Simulation summary

* AgPt4 (Immm): r²SCAN magnetisation 0.15 T, spin polarisation at Fermi level -17 %